Computed values

- Np$_3$Ir$_2$Ga$_9$ (space group C2/m): r2SCAN V/N 18.9 Å3/atom
- MgIr$_3$B$_2$ (space group P6$_2$22): r2SCAN formation enthalpy -0.36 eV per atom
- ZnFe$_2$F$_8$ (space group C2/m): r²SCAN+U net spin moment 0.00 μ_B/atom
- Ba$_2$H$_2$B$_2$O$_5$(OH)$_2$ (space group C2): r²SCAN+rVV10 V/N 10.1 Å3/atom